| crystal | symmetry | system | theory | remark | result |
|---|---|---|---|---|---|
| ruthenium iridium oxide RuIrO4 | No. 31 | +2.4% biaxial strain in the (001) plane | DFT-LDA | - | energy relative to the unstrained cell 12.05 meV/atom; mean in-plane stress, positive in tension 7.926 GPa |
| Ru-Ga compound RuGa2 | No. 70 | -0.5% biaxial strain in the (001) plane | SevenNet-l3i5 (machine-learned potential) | - | energy relative to the unstrained cell 0.563 meV/atom; mean in-plane stress, positive in tension -1.236 GPa |
| spinel germanium nitride | - | -2.4% biaxial strain in the (110) plane | DFT (r2SCAN) | doubtful: two programs disagree under PBEsol | energy relative to the unstrained cell 22.88 meV/atom |
| Y6PdIn2 | P-62m | +2.4% shear strain between [1-100] and [11-20] | MACE-MPA-0 (machine-learned potential) | - | energy relative to the unstrained cell 0.941 meV/atom; shear stress 0.439 GPa |